DFT results

compound & symmetry & system & theory & remark & result \\
\hline
Ti2GeSi3 & C2 & - & r2SCAN meta-GGA & - & density of states within about 0.4 eV of the Fermi energy 0.335 states/eV per atom \\
MgCd2Zn3O6 (magnesium cadmium zinc oxide) & #8 & - & revPBE+D3(BJ) & doubtful: it includes the strain energy of another functional's geometry & ΔHf -1.39 eV per atom \\
Al4As3P & P-43m & - & DFT (PBEsol) & - & ΔHf -0.47 eV per atom \\
YSc2In2N5 (yttrium scandium indium nitride) & #71 & (010)-oriented surface, slab thickness = 4.7 Å & DFT (PBEsol) & - & E_surf 1.00 J/m² \\
GeSiO4 & Cc & - & HSE06@PBE & - & calculated smallest valence-to-conduction band gap at the same k-point 6.231 eV \\
NiAl3 & R-3m & - & DFT (PBEsol) & - & density of states within about 0.2 eV of the Fermi energy 0.281 states/eV per atom; mean magnitude of the group velocity on the Fermi surface 7.134 10⁵ m/s \\
SiGe2N4 & #11 & (010)-oriented surface, slab thickness = 6.0 Å & HSE06@PBE & - & calculated Eg 2.67 eV \\
ZrS2 (zirconium disulfide) & #29 & - & DFT-LDA & - & calculated smallest valence-to-conduction band gap at the same k-point 1.092 eV \\
Ga2PAs & #156 & (11-20)-oriented surface, slab thickness = 3.9 Å & DFT (PBEsol) & - & E_surf 0.58 J/m² \\
Al2S3 (aluminum sulfide) & #167 & (0001)-oriented surface, slab thickness = 8.2 Å & WC & - & electron affinity χ 4.92 eV \\
SnSTe & #216 & - & DFT (PBE) & - & density of states within about 0.4 eV of the Fermi energy 0.336 states/eV per atom \\
Be2I3Br & Cm & - & PBE+D3(BJ) & - & volume 32.0 A^3/atom \\
Nb2CN & R-3m & Ti substituting for Nb, 25% Ti & r²SCAN+SOC & - & density of states within about 0.4 eV of the Fermi energy 0.331 states/eV per atom \\
Ti4Si3Ge & #69 & - & LAK & - & density of states within about 0.4 eV of the Fermi energy 0.553 states/eV per atom \\
HfTiSi4 & Amm2 & - & PET-OMAD-S (machine-learned potential) & - & bulk modulus 133 GPa \\
chalcopyrite CuInSe2 & I-42d & (110) surface, 4.1 Å film & r2SCAN meta-GGA & - & E_surf 0.36 J/m² \\